Computed values

hafnium oxide (Pca2_1), B_{O} center, site 4a at 0.13 0.43 0.36; r2SCAN with HSE06 band edges (remark: further charges may be stable); transition level above valence band (0/-1) 4.18 eV; transition level below conduction band (0/-1) 1.90 eV; transition level above valence band (-1/-3) 4.45 eV; transition level below conduction band (-1/-3) 1.63 eV
C8H5KO4 (Pca21); r2SCAN+rVV10; layer thickness between outermost nuclei 14.14 Å; layer spacing in the crystal 13.06 Å; shortest contact between layers 2.33 Å
C8H12MgN2O8 (010) surface (P2_1/c), O (out of CO) termination above O, a half-occupied layer of H, C (out of CO), 2 C, 2 H, CH3ON, MgO2, CH3ON, 2 H, 2 C, CO, O, 2 H, O, CO and 2 C; r2SCAN+rVV10; outer atoms move out from slab middle (O) -1.21 Å
rutile tin dioxide, migration of the carbon interstitial, charge state +4; HSE06 (remark: this method missed its lab check); migration barrier (along [0 0 1]) 0.99 eV
CdCu2SSe3Sn (Cm), small hole polaron; r2SCAN (remark: no self-trapped carrier was found); trapping energy 0.00 eV
3C-silicon carbide, Al_{Si}–V_{Si} pair; HSE06 (remark: Al_Si–v_Si can rearrange into a lower defect; shallow levels aren't counted); lowest stable charge -2 e
Tm2Al3Si2 (C2/m), (010) surface, ending in Tm2Al3Si2 over Tm2Al3Si2; r2SCAN; work function 4.01 eV
B18Ba2Sr (001) surface (P4/mmm), B termination above 4 B, B, Ba, B, 4 B, B and Sr and, on the other side, Ba termination above B, 4 B, B and Sr; r2SCAN; mean surface energy 2.23 J/m²; mean tensile surface stress averaged over directions -0.6 N/m